Simulation summary

BaLa2O4 [Cmcm, No. 63] by r2SCAN meta-GGA => splitting of the top two valence bands 0.08 eV
C5H5N5 [P21/c, No. 14] by r²SCAN+rVV10 => splitting of the top two valence bands 0.05 eV
CaAuScS3 [Cmcm, No. 63] by r2SCAN meta-GGA => splitting of the top two valence bands 0.45 eV
C6H15ClN2S [P-1, No. 2] by r²SCAN+rVV10 => splitting of the top two valence bands 0.00 eV
Cd2GeP4 [Pnma, No. 62] by r2SCAN meta-GGA => splitting of the top two valence bands 0.13 eV
PdO2 (palladium dioxide) [Pnnm, No. 58] by r2SCAN meta-GGA => splitting of the top two valence bands 0.00 eV
barylite (BaBe2Si2O7) [Pnma, No. 62] by r2SCAN meta-GGA => splitting of the top two valence bands 0.00 eV
Mg2TeO5 [C2/c] by r2SCAN meta-GGA => splitting of the top two valence bands 0.14 eV